First-principles data

| compound | symmetry | method | remark | formation enthalpy [eV/atom] | measured |
|---|---|---|---|---|---|
| NSnZr2 | R-3m | HSE06 | - | -1.14 | - |
| LiVF6 | Fm-3m | RPA@r2SCAN | - | -2.77 | - |
| AgCNO | P21/m | rVV10 | - | -0.33 | formation enthalpy -88.3 kJ/mol (298.15 K) |
| CdHg3Se4 | P-43m | OFR2 | - | -0.33 | - |
| BIn3P4 | R3m | r2SCAN+D3(BJ) | doubtful: it includes the strain energy of another functional's geometry | -0.06 | - |
| CoCu4Mg2Pt | I4/mmm | r2SCAN | not the ground state | -0.14 | - |
| Ga3InP2Sb2 | R3m | PBEsol | - | -0.13 | - |
| HfSe3Te3Zr2 | P3m1 | r2SCAN+rVV10 | doubtful: it includes the strain energy of another functional's geometry | -1.29 | - |
| Br3FK2V | Immm | PBEsol | not the ground state | -1.72 | - |
| Br5ClLi2Re | P1 | rVV10 | not the ground state | -1.17 | - |
| Nb2Pd3 | Immm | r2SCAN+SOC | - | -0.35 | - |
| Ge4Hf4S3Se | I4mm | PBEsol | - | -1.13 | - |
| MgSe5Te2Zn6 | R3m | vdW-DF-cx | - | -0.56 | - |
| MgPb2Sn3Te6 | C2/m | r2SCAN | - | -0.44 | - |
| SiO2 | C2/m | HSE06 | - | -2.71 | SiO2 (alpha quartz, P3121): formation enthalpy -910.94 kJ/mol |
| FH2RbSr | P4/mmm | HSE06 | - | -1.42 | - |
| TiTa5Pt2 | P-4m2 | r2SCAN | - | -0.52 | - |
| BaO3Pb2 | C2/c | BEEF-vdW | - | -1.73 | - |
| Cs3Pd2RbSe4 | C2 | PBEsol | - | -0.91 | - |
| Cd5O6Sr | C2/m | HSE06 | - | -1.33 | - |
| LaRu2Zn3 | P6/mmm | SevenNet-l3i5 (machine-learned potential) | - | -0.23 | - |
| SrMgBeN2 | I4mm | MACE-MPA-0 (machine-learned potential) | - | -0.68 | - |
| As4Ga3In4N3 | R3m | PBEsol | - | 0.02 | - |
| Pb4S3Se3Sn2 | C2/m | MACE-MPA-0 (machine-learned potential) | - | -0.51 | - |
| GeMoY | P4/nmm | PBEsol | - | -0.55 | - |
| N2VY | P63/mmc | PET-OMat-S (machine-learned potential) | - | -1.25 | - |
| Al9TaTi2 | Fmmm | r2SCAN | - | -0.42 | - |
| Co3Ga4Mn | P4/mmm | LDA | doubtful: it includes the strain energy of another functional's geometry | -0.23 | - |
| Li5OP | P4/mmm | RPA@r2SCAN | - | -1.17 | - |
| SrNbIr2Al | I-4m2 | HSE06 | doubtful: it includes the strain energy of another functional's geometry | -0.62 | - |
| CSiW2 | Pmn21 | r2SCAN+SOC | - | 0.12 | - |
| Ni3Ta4 | P6/mmm | SCAN | doubtful: it includes the strain energy of another functional's geometry | -0.21 | - |